Crystal	Space group	Case	Functional	Result
terbium silver antimonide (Tb5Ag2Sb)	I4/mcm	-	r2SCAN+rVV10	modulus of rigidity 25 GPa; elastic modulus (E) 66 GPa
Au4Ti3O8	R-3m	-	r2SCAN meta-GGA	volumetric mass density 9.06 g/cm³; energy relative to competing phases 117 meV per atom; cohesion energy 5.25 eV/atom
lanthanum gold nitride (LaAuN2)	C2/m	NM calculation	r2SCAN meta-GGA	volumetric mass density 8.73 g/cm³; cohesion energy 4.77 eV/atom; N(E_F) 0.097 per eV per atom
Ca8In2O11	P-1	-	r2SCAN meta-GGA	volume per atom 13.9 Å3/atom
cadmium manganese oxide (Cd5Mn2O8)	Immm	-	r2SCAN+U	highest magnetic moment on any atom 4.30 μB; saturation magnetisation μ_0M_s 0.00 T; energy by which FM order is favored over the best competing order -7 meV per magnetic atom
intermetallic Co4OsPt3	P-6m2	-	r2SCAN meta-GGA	total magnetic moment per atom 1.18 Bohr magnetons per atom
lithium thallium barium telluride (LiTlBa2Te3)	Cmce	-	r2SCAN+rVV10	formation energy from the elements -1.47 eV/atom
magnesium rhodium germanide (Mg4Rh7Ge6)	Im-3m	-	DFT (PBEsol)	formation energy from the elements -0.59 eV/atom